Computed values

crystal, case, method, remark, result
cleavage of the Si–Br bond in the Si(SiH3)3–Br cluster model of halogen-etched silicon by OH⁻ in aqueous solution, "with 2 extra water molecules treated explicitly, 1 mol L⁻¹ etchant, direct pathway involving no adduct", r2SCAN-D4/SMD//B3LYP-D4, this method missed its lab check, Gibbs free energy of the reactant complex relative to the separated reactants at 25 °C 30.8 kJ/mol; free energy of the product complex with respect to the isolated reactants at 25 °C -94.2 kJ/mol
aqueous cleavage of the Ge-Ge bond of Ge(OGeH3)(GeH3)2-GeH3 (a cluster model of germanium under its native oxide) by HF, "with 3 extra water molecules treated explicitly, 1 mol L⁻¹ etchant, direct pathway involving no adduct", ωB97M-V/C-PCM//B3LYP-D4, this method missed its lab check, "Gibbs free energy of the reactant complex relative to the separated reactants at 25 °C 28.8 kJ/mol; relative Gibbs free energy of transition state 1 at 25 °C (Ge–F bond making, Ge–Ge bond breaking and H transfer, separated reactants = 0) 159.5 kJ/mol; ΔG of the intermediate vs. separated reactants (bond broken, new group bound to the center, 25 °C) 143.0 kJ/mol; free energy of the product complex with respect to the isolated reactants at 25 °C 18.6 kJ/mol"
the aqueous cleavage of the Si-N bond of SiF3-N(SiH3)2 (a cluster model of silicon nitride) by HF2⁻, "no further explicit waters, etchant at 1 mol/L, associative path", DLPNO-CCSD(T)/CBS//B3LYP-D4 plus ωB97M-V/SMD solvation, "this method missed its lab check; with so few waters the separated reactants lie too high, so the etchant seems too reactive", "Gibbs free energy of the reactant complex relative to the separated reactants at 25 °C 28.0 kJ/mol; ΔG(INT1, adduct) at 25 °C relative to separated reactants -35.7 kJ/mol; relative Gibbs energy of TS2 (Si-F formation and H transfer, 25 °C, separated reactants = 0) 24.5 kJ/mol; ΔG of the second intermediate vs. separated reactants (adduct, 25 °C) -77.4 kJ/mol; ΔG(TS3, Si–N cleavage) vs. separated reactants at 25 °C -72.4 kJ/mol; free energy of the product complex with respect to the isolated reactants at 25 °C -87.6 kJ/mol"
wet-chemical oxidation of the Ge-Si bond in SiGe (GeH2(OH)-SiH3 cluster) by F⁻-containing aqueous H2O2, "multi-step oxidation pathway, 3 extra explicit waters, 1 mol L⁻¹ pre-associated etchant", ωB97M-V/SMD//B3LYP-D4, this method missed its lab check, "Gibbs free energy of the reactant complex relative to the separated reactants at 25 °C 11.2 kJ/mol; G_rel of the 1st TS (Si–O formation with 2-fold H transfer, 25 °C, separated reactants as reference) 71.0 kJ/mol; ΔG of the pre-cleavage intermediate measured from the separated reactants at 25 °C 58.8 kJ/mol; Gibbs energy of the second transition state relative to the separated reactants (Ge-O forms, Ge-Si breaks and O-O breaks, 25 °C) 81.7 kJ/mol; free energy of the product complex with respect to the isolated reactants at 25 °C -431.6 kJ/mol"